DFT results

crystal & symmetry & case & functional & (PF/τ)_max (300 K) [×10¹⁰ W/(m K² s)] & (PF/τ)_max (600 K) [×10¹⁰ W/(m K² s)] & (PF/τ)_max (900 K) [×10¹⁰ W/(m K² s)] \\
\hline
KTlO & C2/m, #12 & CB electrons & HSE06+SOC & 5.3 & 14 & 24 \\